Computed values

formula  space group  case  method  remark  log10 of the net-transport (not tracer) diffusivity of whole formula units in cm²/s at 100 °C (in the basal plane)  log10 of the net-transport (not tracer) diffusivity of whole formula units in cm²/s at 300 °C (in the basal plane)  log10 of the net-transport (not tracer) diffusivity of whole formula units in cm²/s at 400 °C (in the basal plane)  prefactor of the net-transport (not tracer) diffusivity of whole formula units (in the basal plane) [cm²/s]
palladium silicide (Pd₂Si)  P6̄2m  0.2 at.% excess Pd  r2SCAN + transition-state theory with r2SCAN vibrations  this method missed its lab check on diffusion in compounds; the vibrations may not be converged with the k-points; a lower path may exist; may not be converged with the cell's size; the crystal distorts easily, so it may depend on the cell; may be far off, as the crystal is nearly unstable  -34.4  -23.9  -21.1  2e-05